Computed values

Compound  Space group  Case  Functional  Remark  Result  experiment
NaLiMgSiTe4  Pc, no. 7  (101) surface  r2SCAN+rVV10  -  surface energy γ 0.3 J/m^2  -
CaPrGe3  Cmcm, no. 63  (010) surface  r2SCAN  -  workfunction 2.3 eV  -
manganese(II) phosphate  P21/c, no. 14  -  HSE06  -  formation enthalpy -2.3 eV/atom  Mn3(PO4)2 (phase not stated): formation enthalpy -3116.7 kJ/mol (298 K, crystalline)
TaWN  P4/nmm  -  r2SCAN+rVV10  -  net magnetic moment μ 0.0 μ_B/atom  -
La4ZnSb2  I-42d, no. 122  -  r2SCAN+rVV10  -  elastic shear modulus 24 GPa; modulus of elasticity in tension 61 GPa  -
Ni4Si3B  Pm, no. 6  -  r2SCAN  -  formation enthalpy -0.3 eV/atom  -
Sr14Ni7O27  P3  -  r2SCAN  -  formation enthalpy -2.3 eV/atom  -
Cs2ZnSe2  I4/mmm, no. 139  -  G0W0@r2SCAN (with r2SCAN's spin-orbit coupling added)  -  calculated minimum direct band gap (G0W0+SOC) 3.89 eV; calculated G₀W₀+SOC gap difference Eg(direct) − Eg(fundamental) 0.00 eV  -
AcRhO3  Pnma, no. 62  (201) surface  r2SCAN+rVV10  from the mean of two faces 0.8 eV apart  semilocal ionisation potential IP = E_vac − EV 3.77 eV; depth of the conduction band minimum below the vacuum level in semilocal DFT 3.07 eV  -
NdCoSi  P4/nmm, no. 129  -  r2SCAN+rVV10  4f moments left out  net magnetic moment μ 0.0 μ_B/atom  -
ordered Ba0.5Sr0.5Hf0.25Zr0.75O3  Pm, no. 6  -  HSE06  -  calculated bandgap 5.1 eV  -
LiMgScNb6O11  P3m1, no. 156  -  r2SCAN  -  average volume per atom 12 A^3/atom  -